Calculated properties

At the PET-MAD-S 1.6 (machine-learned potential) level, orthorhombic Ba1 O4 Y2 (Cmcm) shows a cell volume per atom of 16 Å3/atom.
At the PBEsol level, tetragonal Ru1 Zn2 Zr2 (I4/mmm) shows a cell volume per atom of 17 Å3/atom.
At the LDA level, AuZn5 (P-62m) shows a cell volume per atom of 14 Å3/atom.
At the PET-OMAD-S (machine-learned potential) level, orthorhombic C1 Ru1 Ti1 (Pmn21) shows a cell volume per atom of 12 Å3/atom.
According to HSE06, monoclinic In4 P1 Sb3 (Cm) (-1% [001] uniaxial strain) has a cell volume per atom of 32 Å3/atom.
According to SevenNet-l3i5 (machine-learned potential), tetragonal Br5 Cs2 I1 Zr1 (I4mm) (-0.8% (100) biaxial strain) has a cell volume per atom of 41 Å3/atom.
At the SCAN+rVV10 level, orthorhombic As1 Cd1 P1 Pb1 (I212121) shows a cell volume per atom of 28 Å3/atom.
According to r2SCAN+D3(BJ), trigonal Hf2 Nb1 Se2 Te4 (P3m1) (+0.5% [11-20] uniaxial strain) has a cell volume per atom of 28 Å3/atom.